Calculated properties

DFT-PBE gives BeZnSe2 in P3m1 an εs of 9.1.